First-principles data

compound & symmetry & case & functional & remark & calculated energy gap [eV] & measured \\
\hline
lanthanum tantalate (LaTaO4) & P2/c, monoclinic & - & optB88-vdW & - & 3.97 & - \\
HfSn2 & Cmcm & - & r²SCAN+rVV10 & - & 0.00 & - \\
ordered ZrNbAl0.5Ga0.5 & Cmcm, orthorhombic & - & HSE12s & - & 0.00 & - \\
Ti-Ta-Nb compound TiTaNb2 & F-43m, cubic & keeping the TiTaW2 lattice & DFT-HSE06 & - & 0.00 & - \\
thallium bismuth fluoride (TlBiF4) & R-3m, rhombohedral & - & DFT-HSE06 & - & 4.99 & - \\
Ta5W3 & P4/mmm & - & HSE12 & - & 0.00 & - \\
Au2ZnGeS4 & I-42m, tetragonal & - & DFT-HSE06 & - & 0.70 & - \\
ordered Mg0.125Hg0.25Zn0.625S & P3m1, trigonal & - & revTPSS & - & 0.81 & - \\
ordered PtS0.6SeTe0.4 & P3m1, trigonal & at p = 2 GPa & optB88-vdW & - & 0.00 & - \\
ordered Sn0.4Ge0.6S0.4Se0.6 & R3m, rhombohedral & -2.25% uniaxial strain parallel to [0001] & BEEF-vdW & - & 0.22 & - \\
Hf-Au-Ga compound Hf4AuGa & I422, tetragonal & - & HISS & - & 0.00 & - \\
iridium tungsten oxide (IrWO4) & I41md, tetragonal & - & HISS & doubtful & 1.89 & - \\
NaLiCu2S2 & Imm2 & - & DFT-HSE06 & - & 1.66 & - \\
niobium zirconium tantalum germanide (NbZrTa2Ge2) & I4mm, tetragonal & - & WC & - & 0.00 & - \\
Li-V-Pd compound LiVPd2 & P4/mmm, tetragonal & - & WC & - & 0.00 & - \\
CBrN & Pmmn, orthorhombic & - & HSE06+D3 & - & 6.49 & - \\
Rb2Cd2F4BrCl & I4mm, tetragonal & - & Hartree-Fock & - & 11.94 & - \\
Cu2ZnSnSe2S2 & Cmm2, orthorhombic & - & DFT-PBEsol & - & 0.00 & - \\
strontium magnesium oxide (SrMgO4) & C2, monoclinic & - & DFT-HSE06 & - & 4.93 & - \\
Ag-Cu-Al compound Ag2CuAl & Imm2, orthorhombic & - & rSCAN & - & 0.00 & - \\
TeSeO4 & C2221, orthorhombic & - & DD-r²SCANH & - & 4.66 & - \\
titanium orthosilicate (TiSiO4) & I-4, tetragonal & biaxially strained by -1% in the (001) plane & PBEsol+U & - & 4.32 & - \\
platinum monosulfide (PtS) & P42/m, tetragonal & - & HISS+SOC & - & 1.91 & PtS (tetragonal, B17, P42/mmc): optical gap 0.8 eV (polycrystal) \\
scandium silver telluride (ScAgTe2) & R3m, rhombohedral & - & DFT-r2SCAN & - & 0.56 & - \\
strontium palladium oxide (SrPdO3) & C2/m, monoclinic & +2% (010) biaxial strain, out-of-plane dimension fixed & r²SCAN+D3(BJ) & - & 1.65 & - \\
Cd3Zn2S4Se & R3m & - & DFT-HSE06 & - & 1.73 & - \\
Zr-Mo compound Zr3Mo2 & R-3m, rhombohedral & - & PBEsol+DMFT & - & 0.00 & - \\
Al3PAs2 & I-4m2, tetragonal & - & PBEsol0 & - & 2.77 & - \\
BaAgGa3 & I4mm & +0.8% biaxial strain in the (001) plane & OFR2 & - & 0.00 & - \\
Au2GeSe3 & Imm2, orthorhombic & - & DFT-HSE06 & - & 0.00 & - \\
WSeTe & P-3m1, trigonal & - & DFT-HSE06 & - & 0.00 & - \\
Ba2CdO3 & P-3m1 & - & DFT (LDA) & - & 1.70 & - \\